## tetragonal Pb₄ZrHf₃Mg₈ in I4/mmm
LDA results
remark: doubtful: it includes the strain energy of another functional's geometry
mixing energy relative to Mg₂HfPb and Mg₂ZrPb in the P4/mmm structure: -0.387 meV atom⁻¹